Task: estimate the PBE result for NaKSb2O6 [R3] (remark: doubtful: it includes the strain energy of another functional's geometry).
Answer: ΔH_mix relative to NaSbO3 (R-3) and KSbO3 (R-3) 13.94 meV atom⁻¹